DFT results

DFT (PBEsol) predicts that a neutral missing indium atom (v_In) (site 5 of 5) in ordered In0.625Al0.375P [R3m] (supercell of 48 atoms) (remark: doubtful) has a calculated widest gap near the Fermi level of 0.573 eV.
DFT (PBEsol) predicts that WSiC2 [R3m] has a density of states within about 0.4 eV of the Fermi level of 0.406 states/eV per atom.